DFT results

Compound	Symmetry	Functional	Remark	Mixing enthalpy with respect to I4/mmm BaMg2Sb2 and I4/mmm BaCd2Sb2 [meV atom⁻¹]
orthorhombic CdMg3Ba2Sb4	C222, #21	SCAN	doubtful: it includes the strain energy of another functional's geometry	-7.029